Simulation summary

Q: What does r²SCAN give for an O atom (neighbours In at 2.16 Å (which has 4 O), Zn at 2.16 Å (5 O), In at 2.17 Å (5 O), In at 2.37 Å (6 O); 2.69 Å from the defect) at an O vacancy holding one H (charge +1; as H on metal; the missing O was bonded to 3 In and 1 Zn; nearest metals Zn at 1.9 Å, In at 2.0 Å, In at 2.4 Å, In at 2.4 Å and Ga at 3.5 Å) in InGaZnO4 in the amorphous phase (remark: such values missed their lab check; a learned potential made the glass; the sign means little, as η is near 1)?
A: The oxygen-17 quadrupolar coupling C_Q is 3.32 MHz and the electric field gradient asymmetry parameter is 0.88.